* a-InGaO (In:Ga = 1:1), O atom (bonded to 1 In and 2 Ga; 3.57 Å from the defect) at interstitial H (charge -1; as H on metal; nearest metals Ga at 1.7 Å, In at 2.0 Å, Ga at 2.7 Å, In at 3.3 Å and In at 3.3 Å): r²SCAN (remark: not checked against measurements; a learned potential made the glass; usually not the lowest form at this charge; without the cell's charged background, about 0.2 eV higher per unit of positive charge; with the core hole its sign may differ) initial-state ΔBE(O 1s) vs. the O mean in the defect-free film -0.01 eV, change in the atom's initial-state O 1s binding energy on introducing the defect -0.07 eV